Computed values

According to GGA-PBEsol, CoPdOS [R3m] (-1% biaxial strain in the (11-20) plane) has a mean Fermi velocity of 2.977 10⁵ m/s, an energy relative to the unstrained cell of 2.876 meV/atom and a mean in-plane stress, positive in tension of -3.704 GPa.